[DLPNO-CCSD(T)/CBS//B3LYP-D4 plus ωB97M-V/SMD solvation] aqueous reaction with reactants HF and GeH2(GeH3)2 and products GeH2F(GeH3) and GeH4, undissociated solutes at 1 mol L⁻¹ in pure water, no explicit solvent molecules (remark: checked against only a few measurements; the continuum hydrates HF too weakly): change in Gibbs energy on reaction at 25 °C = -14.6 kJ/mol
[ωB97M-V/C-PCM//B3LYP-D4] the aqueous reaction Br2 + Ge(OH)2(SiH3)2 → GeBr(OH)2(SiH3) + SiH3Br, undissociated molecules at 1 mol/L in pure water, no explicit solvent (remark: checked against only a few measurements): change in Gibbs energy on reaction at 25 °C = -271.8 kJ/mol